First-principles data

r²SCAN predicts that Pt substituting for Co (next to 7 Si) in Ru3Co5Si8 (R3) (1 in 10) (remark: doubtful: the average over energy may be far from the value at the Fermi level itself, and can even change the other way) has a density of states N(E) averaged over approximately E$_{F}$ ± 0.4 eV of 0.332 states/eV per atom.
HISS predicts that a (11$\bar{2}$0) slab of aluminum (R$\bar{3}$m) (11.4-Å-thick slab) (remark: doubtful) has a density of states N(E) averaged over approximately E$_{F}$ ± 0.2 eV of 0.318 states/eV per atom.
r²SCAN predicts that a (010) slab of Ag$_{4}$Al$_{3}$ (Cm) (4.4-Å-thick slab) has a surface energy γ of 1.05 J/m2.
r²SCAN predicts that a (11$\bar{2}$0) slab of Ti$_{2}$In$_{2}$N (R$\bar{3}$m) (9.4-Å-thick slab) has a surface energy γ of 1.31 J/m2.
r2SCAN+SOC gives a (100) slab of plutonium oxyfluoride (P4/nmm) (7.8-Å-thick slab) a VBM depth below vacuum of 2.03 eV.
TM predicts that a sheet of CdPSe2S (C2/m) (1 layer) has an electron affinity of 3.95 eV.
r²SCAN predicts that a (110) slab of inverse Heusler Fe$_{2}$CoAl (9.9-Å-thick slab) has a density of states N(E) averaged over approximately E$_{F}$ ± 0.2 eV of 0.681 states/eV per atom, a spin polarisation in the vicinity of the Fermi level of -45.40 % and a maximum atom-resolved spin moment of 2.928 μB.
HSEsol predicts that ScSbS$_{2}$ (C2/c) has a density of states N(E) averaged over approximately E$_{F}$ ± 0.4 eV of 0.138 states/eV per atom.